DFT results

1. Mg2La3Au3Sn in Amm2, substitutional silver on the magnesium site, 1 of 8 replaced: DFT (PBEsol) DOS within ~0.4 eV of EF 0.656 states/eV per atom
2. L12 triiron aluminide in Pm-3m, substitutional palladium on the iron site, x_Pd = 8.33%: DFT (PBEsol) DOS within ~0.4 eV of EF 0.745 states/eV per atom, spin polarization near EF -33.60 %, net spin magnetisation per cell 25.18 μB, maximum local spin moment 2.340 μB
3. CaMg2Au2 in I4/mmm, Sr substituting for Ca, 1 in 5: DFT (r2SCAN) DOS within ~0.4 eV of EF 0.420 states/eV per atom
4. La6Sn2NO in Fm-3m, C substituting for O, 1 in 4: hybrid DFT (HSE06) (remark: doubtful) DOS within ~0.4 eV of EF 0.537 states/eV per atom
5. La6CN2O3 in C2/m: r2SCAN+D3(BJ)-ATM DOS within ~0.4 eV of EF 0.240 states/eV per atom
6. TiSn2PtSe8 in P2/m, neutral Se vacancy (next to 1 Sn and 2 Ti), 24-atom cell: r2SCAN+SOC DOS within ~0.4 eV of EF 0.169 states/eV per atom
7. Hf2Nb2In in I4/mmm, substitutional silver on the indium site, 1 of 5 replaced: DFT (LDA) DOS within ~0.4 eV of EF 0.931 states/eV per atom
8. Ba2Pd6AuB in R-3m, substitutional platinum on the palladium site, 1 of 24 replaced: DFT (PBEsol) DOS within ~0.4 eV of EF 0.273 states/eV per atom
9. Ti3RuCoCu in P4mm, substitutional vanadium on the titanium site (next to 4 Co, 4 Ru and 6 Ti), 1 of 12 replaced: DFT (r2SCAN) DOS within ~0.4 eV of EF 0.743 states/eV per atom, spin polarization near EF 18.55 %, net spin magnetisation per cell 3.048 μB, maximum local spin moment 1.367 μB
10. Bi2Te3-type indium sesquitelluride, substitutional antimony on the indium site, 1 of 14 replaced: MS-B86bl (remark: doubtful: the cells may differ in a second way, such as a distortion that only some of them made, so their differences needn't come from the stated change) DOS within ~0.4 eV of EF 0.173 states/eV per atom
11. L12 PdCu3 in Pm-3m, In substituting for Pd, 1 in 8: DFT (PBEsol) (remark: doubtful) DOS within ~0.4 eV of EF 0.296 states/eV per atom
12. Hf2NiAl3 in P6_3/mmc: SCAN+rVV10 DOS within ~0.4 eV of EF 0.793 states/eV per atom
13. K2BaTa3O9 in P-3m1, substitutional zirconium on the tantalum site (site 2 of 2), 1 of 6 replaced: hybrid DFT (HSE06) DOS within ~0.4 eV of EF 0.112 states/eV per atom
14. Ge2Si5C in Amm2, substitutional boron on the carbon site, 1 of 4 replaced: hybrid DFT (HSE06) DOS within ~0.4 eV of EF 0.115 states/eV per atom
15. Rh5CuAl4 in P4/mmm: DFT (PBEsol) DOS within ~0.4 eV of EF 0.395 states/eV per atom
16. Zr2TaNbTe8 in P-3m1, Se substituting for Te (site 1 of 4), 1 in 24: r2SCAN+D3(BJ) DOS within ~0.4 eV of EF 0.471 states/eV per atom
17. MnB (manganese monoboride) in I4_1/amd, substitutional vanadium on the manganese site, 1 of 16 replaced: hybrid DFT (HSE06) DOS within ~0.4 eV of EF 0.258 states/eV per atom, spin polarization near EF -13.56 %, net spin magnetisation per cell 38.87 μB, maximum local spin moment 2.995 μB
18. Ca2Au3Zn6 in P31m, neutral zinc on the gold site, supercell size: 33 atoms: DFT (r2SCAN) DOS within ~0.4 eV of EF 0.389 states/eV per atom
19. HfRh6SiP3 in P-6: DFT (PBEsol) DOS within ~0.4 eV of EF 0.453 states/eV per atom
20. AgNiTe2 in R-3m, neutral missing tellurium atom, supercell size: 28 atoms: DFT (LDA) DOS within ~0.4 eV of EF 0.554 states/eV per atom
21. La2Pt3AgGe4 in P-4m2, neutral germanium on the platinum site (5-fold site), supercell size: 30 atoms: DFT (r2SCAN) DOS within ~0.4 eV of EF 0.395 states/eV per atom
22. Zr3In2Al in P4/mmm, substitutional tin on the aluminum site, 1 of 4 replaced: N12 DOS within ~0.4 eV of EF 0.694 states/eV per atom
23. Au2Cu3Zn3 in Pmmm: DFT (PBEsol) DOS within ~0.4 eV of EF 0.283 states/eV per atom
24. Sc3Rh in Pnma: WC DOS within ~0.4 eV of EF 1.061 states/eV per atom